DFT results

L12 ScPt3 (Pm-3m), neutral Sc-site vacancy, 32-atom cell / PBE / DOS within ~0.4 eV of E_F 0.740 states/eV per atom
Cd2AuAg (Fm-3m) / AM05 / DOS within ~0.4 eV of E_F 0.233 states/eV per atom
NiSi (Pmmn), Zn substitutional on Ni, under +0.75% of biaxial strain in the (001) plane, 25% Zn / PBE / DOS within ~0.4 eV of E_F 0.379 states/eV per atom
WHfTi2O8 (P2) / PBEsol / DOS within ~0.4 eV of E_F 0.456 states/eV per atom / degree of spin polarisation around E_F 49.24 % / max. atomic spin moment m_s 0.667 Bohr magnetons / formation energy referenced to the C222 phases of WTi3O8 and WHf3O8 -8.043 meV atom⁻¹
Ni3In2S2 (R-3m), neutral In-site vacancy (6-fold site), 28-atom cell / PBE / DOS within ~0.4 eV of E_F 0.507 states/eV per atom
FeTe (Cmme), under -2.4% of biaxial strain in the (001) plane / rev-vdW-DF2 / DOS within ~0.4 eV of E_F 0.839 states/eV per atom / max. atomic spin moment m_s 1.728 Bohr magnetons [experiment: unstrained FeTe (P4/nmm): ordered moment 2 μB (for Fe, approximate, slightly off-stoichiometric)]
Sn2CGe (P-4m2), neutral antisite Sn on the Ge sublattice, 32-atom cell / PBEsol / DOS within ~0.4 eV of E_F 0.231 states/eV per atom
Sn4As3 (R-3m), Si substitutional on As (site 1 of 2), 1 in 12 / r2SCAN (remark: doubtful) / DOS within ~0.4 eV of E_F 0.328 states/eV per atom